Calculated properties

VASP (PBEsol) predicts that lithium-doped ZnO with a dopant concentration of 10^15.3 cm⁻³, annealed at 950 °C after growth at 950 °C, an anion share of 1 and a hydrogen partial pressure of 10^0 bar (remark: hydrogen from H2 or its compound with the anion, whichever gives it the lower chemical potential) has an acceptor level E_A of 0.234 eV.
HSE (25% exact exchange in Si, 33% in Ge) predicts that Ge:Al (N_Al = 10^20.2 cm⁻³, T_growth = 720 °C) has an acceptor level E_A of 0.00736 eV.
VASP (PBEsol with hybrid band edges) gives Ga-doped 4H-SiC (N_Ga = 10^20.2 cm⁻³, T_growth = 2150 °C, anion share = 1) an acceptor level E_A of 0.454 eV, a log10 of the solid solubility limit in atoms/cm³ of 19.39 and a supersaturation Δμ of 0.622 eV.
VASP (PBEsol with hybrid band edges) gives GaN incorporating 48% AlN and 10^15.2 magnesium atoms per cm³, grown at 1400 °C with anion share 1 under a hydrogen pressure of 10^0 bar and subsequently heat-treated at 900 °C (remark: hydrogen from H2 or its compound with the anion, whichever gives it the lower chemical potential) an acceptor level E_A of 0.860 eV.